Simulation summary

According to r2SCAN-D4//ωB97X-D3(BJ), gaseous TaCl3(NH2)⁻ (singlet, anion of: amidotrichlorotantalum) has an electronic energy of the triplet relative to the singlet of 0.15 eV.
According to r2SCAN-D4//ωB97X-D3(BJ), gaseous HfHCl2⁻ (singlet, anion of: dichlorohydridohafnium) has an electronic energy of the triplet relative to the singlet of 0.16 eV.
According to r2SCAN-D4//ωB97X-D3(BJ), gaseous Fe(CO)2(NO)⁻ (singlet, anion of: dicarbonyl(nitrosyl)iron) (remark: the triplet is spin-contaminated, so the true gap may differ much; a ground state's spin is unsure) has an electronic energy of the triplet relative to the singlet of -0.06 eV.
According to ωB97M-V//ωB97X-D3(BJ), gaseous W(CO)2(NO)⁻ (singlet, anion of: dicarbonyl(nitrosyl)tungsten) (remark: a ground state's spin is unsure; spin-contaminated) has an electronic energy of the triplet relative to the singlet of 0.05 eV.
At the r2SCAN-D4//ωB97X-D3(BJ) level, gaseous OsO2Cl⁺ (singlet, cation of: chlorodioxoosmium) shows an electronic energy of the triplet relative to the singlet of 0.42 eV.
According to PBE0-D3(BJ)//ωB97X-D3(BJ), gaseous TiF(OH)2⁻ (singlet, anion of: fluorodihydroxotitanium) has an electronic energy of the triplet relative to the singlet of 0.03 eV.
According to r2SCAN-D4//ωB97X-D3(BJ), gaseous OsOF2 (name: difluorooxoosmium) has an electronic energy of the triplet relative to the singlet of 0.03 eV.
At the PBE0-D3(BJ)//ωB97X-D3(BJ) level, gaseous Ir(O2CH)2⁻ (singlet, anion of: bis(formato)iridium) (remark: a ground state's spin is unsure) shows an electronic energy of the triplet relative to the singlet of 0.03 eV.
At the ωB97M-V//ωB97X-D3(BJ) level, gaseous MoO2(NEtMe)⁻ (singlet, anion of: (ethylmethylamido)dioxomolybdenum) shows an electronic energy of the triplet relative to the singlet of 0.34 eV.
According to r2SCAN-D4//ωB97X-D3(BJ), gaseous Pd(hfac)⁺ (singlet, cation of: (hexafluoroacetylacetonato)palladium) has an electronic energy of the triplet relative to the singlet of 0.63 eV.
According to ωB97M-V//ωB97X-D3(BJ), gaseous HfClBr (name: bromochlorohafnium) (remark: spin-contaminated) has an electronic energy of the triplet relative to the singlet of 0.56 eV.
At the PBE0-D3(BJ)//ωB97X-D3(BJ) level, gaseous Ru(CO)2(PF3) (name: dicarbonyl(trifluorophosphine)ruthenium) shows an electronic energy of the triplet relative to the singlet of 0.25 eV.
At the PBE0-D3(BJ)//ωB97X-D3(BJ) level, gaseous MoCl4(NMe2)⁺ (singlet, cation of: tetrachloro(dimethylamido)molybdenum) shows an electronic energy of the triplet relative to the singlet of 0.37 eV.
According to r2SCAN-D4//ωB97X-D3(BJ), gaseous IrCp(SMe2) (name: (cyclopentadienyl)(dimethyl sulfide)iridium) (remark: a ground state's spin is unsure) has an electronic energy of the triplet relative to the singlet of 0.14 eV.
According to PBE0-D3(BJ)//ωB97X-D3(BJ), gaseous MoO2(NEt2)⁻ (singlet, anion of: (diethylamido)dioxomolybdenum) has an electronic energy of the triplet relative to the singlet of 0.20 eV.
At the B2GP-PLYP-D3(BJ)//ωB97X-D3(BJ) level, gaseous TeOCl⁻ (singlet, anion of: chlorooxotellurium) (remark: a ground state's spin is unsure) shows an electronic energy of the triplet relative to the singlet of 0.05 eV.